Simulation summary

| Crystal | Symmetry | Case | Functional | Remark | Result |
|---|---|---|---|---|---|
| TaN | P-6m2, hexagonal | Os on the N site (OsN) | optB86b-vdW on r2SCAN geometries | not checked against measurements; may not be converged with the cell's size | dissolution energy of Os with bulk Os and N2 as reference states 11.95 eV |
| Mo3Si | Pm-3n, cubic | Na on the Si site (NaSi), rich limits set by the pure elements or spontaneous vacancies, ignoring other compounds | DFT-r2SCAN | not checked against measurements | defect formation energy of dissolved Na, Mo-rich chemical potentials, bulk Na reference 3.47 eV; defect formation energy of dissolved Na, Si-rich chemical potentials, bulk Na reference 4.79 eV |
| ZrSi2 | Cmcm, orthorhombic | La on the Si site (LaSi), the lowest of the inequivalent sites | DFT-r2SCAN | not checked against measurements | dissolution energy of La with elemental bulk La and Si as reference states 3.46 eV |
| AlRh | Pm-3m, cubic | Zn on the Rh site (ZnRh) | RPBE on r2SCAN geometries | not checked against measurements | dissolution energy of Zn with elemental bulk Zn and Rh as reference states 2.66 eV |
| NiSi2 | Fm-3m | Co on Ni's site, rich limits set by the pure elements or spontaneous vacancies, ignoring other compounds | optB86b-vdW on r2SCAN geometries | not checked against measurements | defect formation energy of dissolved Co, Ni-rich chemical potentials, bulk Co reference -0.65 eV; defect formation energy of dissolved Co, Si-rich chemical potentials, bulk Co reference -1.63 eV |
| CoSi2 | Fm-3m | Hf on Co's site, rich limits set by the pure elements or spontaneous vacancies, ignoring other compounds | optB86b-vdW on r2SCAN geometries | not checked against measurements | defect formation energy of dissolved Hf, Co-rich chemical potentials, bulk Hf reference 3.01 eV; defect formation energy of dissolved Hf, Si-rich chemical potentials, bulk Hf reference 1.66 eV |
| IrO2 | P4_2/mnm, tetragonal | Rh on the Ir site (RhIr) | DFT-r2SCAN | not checked against measurements | dissolution energy of Rh with elemental bulk Rh and Ir as reference states -0.22 eV |
| single interstitial B atom in a-Ni60Nb40 | - | relaxed from the largest voids, mean over sites | RPBE on r2SCAN geometries | not checked against measurements; a learned potential made the glass | solution energy with respect to elemental bulk B -0.84 eV; solution energy at the transition state of the lowest-barrier hop (bulk B reference) 0.10 eV |
| single interstitial Mo atom in a-Al3O3N | - | charge +1, Fermi level at mid-gap, mean over cells' lowest sites | DD-PBE0 on r2SCAN geometries | not checked against measurements; a learned potential made the glass | E_sol (ref. free Mo atom) -2.13 eV |
| W2C | P-31m | Sn on W's site, rich limits set by the pure elements or spontaneous vacancies, ignoring other compounds | PBEsol on r2SCAN geometries | not checked against measurements | defect formation energy of dissolved Sn, W-rich chemical potentials, bulk Sn reference 3.35 eV; defect formation energy of dissolved Sn, C-rich chemical potentials, bulk Sn reference 3.25 eV |
| Mo2C | Pbcn | Fe on Mo's site, rich limits set by the pure elements or spontaneous vacancies, ignoring other compounds | optB86b-vdW on r2SCAN geometries | not checked against measurements | defect formation energy of dissolved Fe, Mo-rich chemical potentials, bulk Fe reference 0.89 eV; defect formation energy of dissolved Fe, C-rich chemical potentials, bulk Fe reference 0.61 eV |
| single interstitial Ti atom in a-Si3N4 | - | charge +4, Fermi level at mid-gap, mean over cells' lowest sites | DFT-r2SCAN | not checked against measurements; a learned potential made the glass; the guest binds to a flaw of the glass in some cells | solution energy with respect to elemental bulk Ti 3.17 eV; E_sol (ref. free Ti atom) -1.47 eV |
| TiSi2 | Cmcm | N trapped at a vacancy of Ti, N next to 3 Si and 1 Ti, including the vacancy's formation, N taken from N2 gas, removed Ti referred to the pure element | DFT-r2SCAN | not checked against measurements | heat of solution without zero-point correction 2.98 eV; heat of solution with zero-point correction 3.02 eV |
| Al3Ni2 | P-3m1, trigonal | Sb on the Ni site (SbNi) | optB86b-vdW on r2SCAN geometries | not checked against measurements; may not be converged with the cell's size | dissolution energy of Sb with elemental bulk Sb and Ni as reference states 3.51 eV |
| Al2Au | Fm-3m, cubic | Ag on the Au site (AgAu) | PBEsol on r2SCAN geometries | not checked against measurements | dissolution energy of Ag with elemental bulk Ag and Au as reference states 1.29 eV |
| ZrC | Fm-3m, cubic | Pd on the Zr site (PdZr) | optB86b-vdW on r2SCAN geometries | not checked against measurements | dissolution energy of Pd with elemental bulk Pd and Zr as reference states 5.36 eV |